Calculated properties

With LAK on r2SCAN geometries, we obtain for a Ga atom (bonded to 4 O; 3.84 Å from the defect) at an O vacancy holding one H (charge +1; as H on metal; the missing O was bonded to 1 In, 1 Ga and 2 Zn; nearest metals Zn at 1.8 Å, In at 2.2 Å, Zn at 2.3 Å, Zn at 3.0 Å and Ga at 3.1 Å) in a-InGaZnO4 model prepared by cooling at 3 K/ps (remark: such values missed their lab check; a learned potential made the glass) a ⁷¹Ga quadrupole coupling constant (C_Q) of 7.4 MHz.
With r2SCAN ΔSCF, we obtain for a complex of a vacant oxygen site and tin substituting for silicon in alpha-quartz silicon(IV) oxide (charge +2, atom: O with 3 Si at 1.77 to 1.84 Å, 1.8 Å from the defect) (remark: such values missed their lab check; an unsure alignment) a ΔBE(O 1s) vs. defect-free bulk of 3.39 eV and an initial-state term of ΔE_B(O 1s) (defective minus perfect crystal) of 3.82 eV.
Calculations on Ru(PF2)2(PF3) adsorbed on Ru(0001) with rev-vdW-DF2 (remark: a ligand is bound by another atom than usual) yield a net Bader charge of the adsorbate of -0.30 e, a work function change upon adsorption at one adsorbate per 1.59 nm² of 0.21 eV and a wavenumber of the stiffest harmonic adsorbate mode of 808 1/cm.
With r2SCAN+rVV10//rev-vdW-DF2, we obtain for MoOCl4 adsorbed on Mo(110) precovered with 10.7 NH per nm² (1.12 nm² cell) (remark: the same calculation in rev-vdW-DF2 missed its lab check on clean surfaces; the layer rearranges into a higher form than its reference, and a lower one may exist) an E_ads (negative if bound) of -4.04 eV.
With PBEsol ΔSCF on r2SCAN+rVV10 geometries, we obtain for a C atom (in CH3; bonded to 3 H, and to Si of the surface) of reacted HfCp2Me2 (split into C11H13ClHf (with Cl from the slab, with no bond to the surface) and CH3 (on Si)) on Cl-terminated Si(100)-(2×1) (one Cl per dimer atom) (surface coverage 0.85 nm⁻²) (remark: not checked against measurements; other products may be lower) a core-level C 1s binding-energy shift (relative to C bonded to 3 H and Hf in gaseous HfCp2Me2) of 0.47 eV.
Calculations on the reaction O-H* + SiMe3(NEt2) → O-SiMe3* + HNEt2 (SiMe3(NEt2) = (diethylamino)trimethylsilane) on amorphous Al2O3 with 7.2 OH/nm² (A = 1.11 nm² per cell) with optB88-vdW//r2SCAN+rVV10 (remark: not checked against measurements; one patch of a glass that a learned potential made; the slab has a lower form) yield an energy of the adsorbed products relative to the separated reactants of -1.60 eV, a reaction energy to the fully separated products, referenced to the separated reactants of -1.12 eV and a desorption energy of the gaseous by-product of 0.48 eV.
Calculations on interstitial carbon in monoclinic hafnium dioxide (P2_1/c) (total spin moment of 1 μB in the -1 charge state and 0 μB in the -2 charge state, with a metastable structure in the -1 charge state) with HISS (remark: one charge is never the lowest (negative U); the host also self-traps holes; such values missed their lab check) yield an emission FWHM at 0 K for hole capture in charge state -2 of 0.54 eV.